CHBr3 (P63), under 8 GPa by LDA -> effective mass of electrons 0.67 m_0
intermetallic Mn2CoPb3 (Cmmm) by GGA-PBEsol -> formation enthalpy 0.33 eV per atom